DFT results

DFT (PBEsol) gives the band of the O-H stretch of hydrogen-bonded OH bonded to Hf and Si (one mode per cell) at the reacting site before the step O-HfI3* + NH3 → O-HfI2(NH2)* + HI (earlier: HfI4 binds at O-H and loses I as HI) on SiO2(101) (α-cristobalite, 4.9 single silanols/nm²) (in-plane cell area of 1.6 nm²) an average interatomic distance in the bonds that stretch of 1.002 Å.